First-principles data

GaInS$_{3}$ (R3c), biaxial ε$_{∥}$ = -1.5%, (0001) plane by r2SCAN -> lattice strain perpendicular to the (0001) planes 1.091 %
CuPb$_{3}$Zr$_{5}$ (P6$_{3}$/mcm), biaxial ε$_{∥}$ = -0.5%, (0001) plane by PBE -> lattice strain perpendicular to the (0001) planes 0.274 %
ordered Ge$_{0.5}$Si$_{2.5}$N$_{4}$ (R-3m), biaxial ε$_{∥}$ = -1%, (0001) plane by PBEsol -> lattice strain perpendicular to the (0001) planes 0.263 %
N$_{3}$NbTaV (P3m1), biaxial ε$_{∥}$ = +1.2%, (0001) plane by PBE -> lattice strain perpendicular to the (0001) planes -0.383 %
hexagonal cupric selenide, biaxial ε$_{∥}$ = -1.5%, (0001) plane by PBE -> lattice strain perpendicular to the (0001) planes 0.634 %
ordered Mg$_{0.25}$Cd$_{0.25}$Zn$_{0.5}$O (P3m1), biaxial ε$_{∥}$ = +0.75%, (0001) plane by r2SCAN -> lattice strain perpendicular to the (0001) planes -0.730 %
PtRh$_{2}$Ru$_{3}$ (P3m1), biaxial ε$_{∥}$ = -3%, (0001) plane by LDA -> lattice strain perpendicular to the (0001) planes 2.216 %
ordered VS$_{0.5}$Se$_{1.5}$ (P3m1), biaxial ε$_{∥}$ = -1%, (0001) plane by PBE+D3(BJ) -> lattice strain perpendicular to the (0001) planes 0.673 %
ordered Ge$_{0.1}$Si$_{0.9}$ (R3m), biaxial ε$_{∥}$ = -1.5%, (0001) plane by PBE -> lattice strain perpendicular to the (0001) planes 0.618 %
BiFe$_{3}$Ga (R-3m), biaxial ε$_{∥}$ = -1.6%, (0001) plane by PBE -> lattice strain perpendicular to the (0001) planes 0.936 %
As$_{2}$CaMg$_{2}$ (P-3m1), biaxial ε$_{∥}$ = -0.8%, (0001) plane by PBEsol -> lattice strain perpendicular to the (0001) planes 0.496 %
InO$_{7}$ScZn$_{4}$ (P6$_{3}$/mmc), biaxial ε$_{∥}$ = +2%, (0001) plane by r2SCAN -> lattice strain perpendicular to the (0001) planes -1.603 %
C$_{2}$HfSi (P3m1), biaxial ε$_{∥}$ = +1.5%, (0001) plane by PBE -> lattice strain perpendicular to the (0001) planes -0.772 %
hexagonal CsMgCl3 (P63/mmc), +1% biaxial strain in the (0001) plane by PBE -> lattice strain perpendicular to the (0001) planes -0.141 %
rubidium nickel trichloride (RbNiCl$_{3}$) (P6$_{3}$/mmc), biaxial ε$_{∥}$ = -1%, (0001) plane by PBEsol -> lattice strain perpendicular to the (0001) planes 0.340 %
Se$_{4}$TaW (P-6m2), biaxial ε$_{∥}$ = +1.5%, (0001) plane by rev-vdW-DF2 -> lattice strain perpendicular to the (0001) planes -0.558 %
TaNb3N4 (P-6m2), -0.75% biaxial strain in the (0001) plane by PBE -> lattice strain perpendicular to the (0001) planes 0.272 %
beta-H$_{2}$NiO$_{2}$, biaxial ε$_{∥}$ = -0.75%, (0001) plane by rev-vdW-DF2 -> lattice strain perpendicular to the (0001) planes 0.673 %
ClCs$_{2}$F (R-3m), biaxial ε$_{∥}$ = +2.4%, (0001) plane by r2SCAN (remark: doubtful) -> lattice strain perpendicular to the (0001) planes -2.673 %
WMoO4 (P-6m2), -2% biaxial strain in the (0001) plane by PBE+D3(BJ) -> lattice strain perpendicular to the (0001) planes 0.682 %
CuCrS2 (R3m), -2% biaxial strain in the (0001) plane by PBEsol -> lattice strain perpendicular to the (0001) planes 1.466 %
zinc silicon nitride (ZnSiN$_{2}$) (R3m), biaxial ε$_{∥}$ = +0.8%, (0001) plane by PBE -> lattice strain perpendicular to the (0001) planes -0.382 %
Al$_{3}$O$_{6}$Ti (R3), biaxial ε$_{∥}$ = +1.5%, (0001) plane by PBEsol -> lattice strain perpendicular to the (0001) planes -1.038 %
S$_{2}$SeZn$_{3}$ (P3m1), biaxial ε$_{∥}$ = +4.5%, (0001) plane by r2SCAN -> lattice strain perpendicular to the (0001) planes -2.589 %